Within one-shot HSE06 on r2SCAN+rVV10 orbitals and geometries, an unsupported 6-cation-layer slab model of the brookite TiO2 (001) surface (Miller indices refer to a 9.2 × 5.4 × 5.1 Å cell, 2 O per 50 Å² cell on each surface replaced by 2 F each) (remark: not checked against measurements; the k-mesh can miss a band edge) is found to have an ionisation energy (face with the higher vacuum level) of 8.91 eV and an ionisation energy (face with the lower vacuum level) of 8.65 eV.